{"formula": "Cu3AsSeS3", "sg": "R3m", "xc": "PET-OMat-S (machine-learned potential)", "G_Hill [GPa]": 23.16, "VRH Young's modulus [GPa]": 62.63, "maximum phonon frequency at Γ (simulation cell) [cm^-1]": 299.8, "mixing enthalpy with respect to P-43m Cu3AsS4 and P-43m Cu3AsSe4 [meV/atom]": 5.496, "VRH Poisson's ratio": 0.352, "longitudinal acoustic velocity (polycrystalline average) [km/s]": 4.647}